compound & symmetry & system & theory & remark & result \\
\hline
Co on Si's site near the interface of pseudomorphic Si0.75Ge0.25 on Si(001) & - & 2.1 Å into the Si0.75Ge0.25 from interface 1, at a site bonded to 4 Si & hybrid DFT (HSE06) & one site in one model & net spin moment, q = -1 2 μB; d$_{min}$ of the Co atom (bond to Si, q = -1) 2.307 angstrom; partial charge of the cobalt atom from intrinsic atomic orbitals, charge state -1 0.68 e; largest local magnetic moment by Hirshfeld analysis, on Co, charge state -1 1.96 μB \\
Mo3Al & Pm-3n & Na on Mo's site & PBEsol on r²SCAN geometries & not checked against measurements & heat of solution of sodium (references: bulk Na and bulk Mo) 3.92 eV \\
the gas-phase ion-pair formation e⁻ + SeCl(NHtBu) → SeCl⁻ + NHtBu⁺ (rearranged) + e⁻ & - & - & r²SCAN-D4//ωB97X-D3(BJ) & not checked against measurements & minimum energy thermochemically required for the reaction at 0 K 5.13 eV \\
Ga$_2$O$_3$ with an amorphous structure & - & reaction Ga-O + H2S → Ga-SH + H-O of one molecule with one Ga-O bond, one site selected for a low-lying transition state and product, d(Ga–O) = 1.79 Å, ∠Ga–O–Ga = 103°, attacked Ga with 4 O neighbors, leaving O with 2 Ga & r²SCAN+rVV10 & not checked against measurements; a learned potential made the glass; the search is unsure in glasses with a metal & pre-reactive complex energy relative to the separated reactants (free molecule and empty glass) -0.03 eV \\
Si(100)-(2×1), with one F on each dimer atom & - & one impact of a neutral 35 eV Ar atom, incident along the normal, aimed at a point 0.1 Å from the highest atom, which is F, on a line that passes 0.11 Å from F 1.5 Å above the top and 0.60 Å from Si at the top, slab at 0 K & r²SCAN molecular dynamics & not checked against measurements; one trajectory, not a mean & kinetic energy of the scattered Ar 0.39 eV; E$_f$/E$_i$ of the scattered Ar 1.1 %; exit angle of the scattered Ar from the surface normal 29 deg; total scattering angle of reflected Ar with respect to the incident beam direction 151 deg \\
interstitial H in amorphous In-Hf-O with an In/Hf atomic ratio of 5/1 & - & charge state -1, H bonded to In (1.81 Å), closest O 2.62 Å away from H & DFT (r2SCAN) & a learned potential made the glass; this method's wavenumbers just missed their lab check & wavenumber of the stiffest harmonic H mode 1418 cm⁻¹; Bader charge of H -0.41 e \\
TiN(111), with a full layer of NH in the places of the next N & - & O atom (bonded to H and C; accepting an H bond from N, donating an H bond to O) of intact adsorbed hexafluoroacetylacetone (enol), coverage 1.08 per nm² & PBEsol ΔSCF on r²SCAN+rVV10 geometries & its lab check passed, but had no case like this; an idealized termination; a bond of the surface opens & O 1s binding energy (referenced to the Fermi level, calibrated to one measured line) 533.48 eV \\
near-interfacial V_O defect containing 2 added H atoms, a-HfO$_2$ on a-SiO$_2$ & - & distance from interface 1 into the amorphous HfO$_2$: 1.2 Å & DFT (r2SCAN) & one site in one model; shallow levels aren't counted; the passivant doesn't stay bonded at the defect & stable charge state q at E$_F$ = E$_V$ (amorphous HfO$_2$) 4 e; stable charge state at the CBM of amorphous HfO$_2$ 0.00 e \\
H-terminated InN(0001) & - & reaction CH3(g) + H* → CH4(g) (abstraction by a radical) at a surface In atom, 0.75 ML H coverage, 1.30 nm² surface cell & RPBE//r²SCAN+rVV10 & not checked against measurements; its electronic state is in doubt & E$_{rxn}$ (separated products vs. separated reactants) -2.34 eV; reaction energy ΔE, separated reactants → adsorbed products (before desorption) -2.20 eV; energy of desorption of the gaseous product -0.14 eV \\
cubic rhodium aluminide & Pm-3m, #221 & Os substitutional on Al & PBEsol on r²SCAN geometries & not checked against measurements & heat of solution of osmium (references: bulk Os and bulk Al) 4.61 eV \\
triclinic ordered GeSe$_{0.25}$S$_{0.75}$ & P-1, #2 & Mo at an interstitial site, ordered alloy & G0W0@r²SCAN + r²SCAN+rVV10 relaxation energies & a lower state may be missing; less sure for a partly filled d or f shell; not converged with the cell's size; not checked against measurements & (2+/0) level relative to the valence band maximum 0.90 eV; (0/2-) level relative to the valence band maximum 1.29 eV \\
Au on Si's site with added H near the interface of SiO2 on Si(001) & - & 3.6 Å into the Si from interface 1 & hybrid DFT (HSE06) & one site in one model & net spin moment, q = +1 1 μB; largest local magnetic moment by Hirshfeld analysis, on Si, charge state +1 0.23 μB \\
wurtzite AlN & P63mc & O on N's site next to a vacancy of N, charge -2, Cs symmetry & PBEsol at r²SCAN's lattice & - & average distance between the defect O atom and 2 neighboring Al atoms 1.815 angstrom \\
gallium(III) antimonide & - & vacant Sb lattice site, charge state +1 & r²SCAN + T-matrix & not checked against measurements; the defect's scattering is probably a little low; a charged defect's resonance can depend on the cell's size; a lower structure may have been missed; this charge state may not be the stable one & f$_{res}$,min from the phonon scattering phase shifts, sharp or broad resonance 1.3 THz \\
interstitial In atom in the vicinity of the a-Al$_2$O$_3$/a-InGa$_3$Zn$_2$O$_8$ interface & - & 2.8 Å into the amorphous InGa3Zn2O8 from interface 1, bonded to 6 O at charge +3, bonded to 1 Ga + 3 O at charge +1 & HISS & one site in one model; a metastable level in HSE06; the glass itself may hold the carrier; the same calculation in HSE06 missed its lab check & (+2/+1) charge transition level above the VBM of amorphous InGa$_3$Zn$_2$O$_8$ 3.14 eV \\
germanium & - & complex formed by a substitutional C impurity and O at an interstitial site, at the measured lattice, charge 0, Cs symmetry, local vibrational mode: the 5th highest of 5 & DFT (r2SCAN) & - & harmonic vibrational wavenumber 419 cm⁻¹; harmonic vibrational frequency with ¹⁸O substituted for ¹⁶O at the defect O atom 407 cm⁻¹ \\
β-Si$_3$N$_4$(0001) with 6.0 NH$_2$/nm² and 6.0 NH/nm² & - & band of the bend of CH bonded to two C and Hf (the 4th highest in wavenumber of 5 such; 5 modes per cell) at the reacting site after the step N-H* + Hf(MeCp)2Me(OMe) → N-Hf(MeCp)2(OMe)* + CH4, A$_{cell}$ = 1.5 nm² & DFT-PBEsol & not checked against measurements; the product may have lower forms; rough, from few k-points & per-cell infrared absorption intensity summed over x and y in the surface plane 58 km/mol \\
sphalerite (zinc monosulfide) & - & He at an interstitial site, in the lowest-energy configuration along its migration path & DFT (r2SCAN) & not checked against measurements & diagonal component of the isotropic elastic dipole tensor, P$_{11}$ = P$_{22}$ = P$_{33}$ (charge state 0, positive for lattice expansion) 2.2 eV \\
N atom on ethylbenzene-precovered Mo(110), 1.7 PhEt per nm² & - & 1.75 nm² cell, PhEt: ethylbenzene & rev-vdW-DF2 & this method missed its lab check on clean surfaces; the search may have missed a lower arrangement of the layer & ΔE$_f$ [NH$_3$(g)/H$_2$(g) reference] -1.04 eV \\
the reaction CH* → C* + H* on Ir(111) precovered with 9.7 O per nm² & - & 1.03 nm² cell & rev-vdW-DF2 & not checked against measurements; the layer rearranges into a higher form than its reference, and a lower one may exist; the search may have missed a lower arrangement of the layer & reaction energy relative to isolated adsorbed species, without coadsorbate interactions 1.53 eV \\
interstitial H in amorphous In-Sn-Zn oxide (In:Sn:Zn = 4:1:1) & - & mean over sites, Fermi level at the conduction band minimum, against ½H2 & hybrid DFT (HSE06) & a learned potential made the glass; not checked against measurements; some of its traps are shallow in r2SCAN, and may ionise in a larger cell & defect formation energy E^f[X^q] for q = -1 0.97 eV \\
gallium mononitride & - & complex formed by a P substitutional on N and F at an interstitial site, spin state with total moment 0 μB for defect charge +3 and 1 μB for defect charge +2, metastable form of the defect at charge +2 & hybrid DFT (HSE06) & it has rearranged away from the named sites; one charge is never the lowest (negative U) & (3+/2+) level relative to the valence band maximum 2.38 eV; (3+/2+) level's depth below the conduction band minimum 0.84 eV \\
α-cristobalite SiO2(101) with 4.9 single silanols per nm² & - & C atom (in C5H12CuNO; bonded to 3 H and C) of the adsorbed product of the step O-H* + Cu(dmap)2 → O-Cu(dmap)* + Hdmap (dmap = 1-dimethylamino-2-propoxo), coverage 0.61 per nm² & r²SCAN ΔSCF on r²SCAN+rVV10 geometries & its lab check passed, but had no case like this; the product may have lower forms & binding energy E$_b$ of the carbon 1s level with respect to the vacuum level of the surface without adsorbates (calibrated to one measured line) 290.91 eV \\
monoclinic indium gallium zinc oxide & P2/m, #10 & complex formed by an Al substitutional on Ga and a Ga vacancy, no cation disorder, net spin moment per supercell 1 μB in charge state 0 and 0 μB in charge state -1 & DFT (r2SCAN) & the spin is unsure; one charge is never the lowest (negative U) & ΔQ (0/-1) 4.78 amu^½ Å; maximum displacement of any atom between the q = 0 and q = -1 geometries 0.40 angstrom \\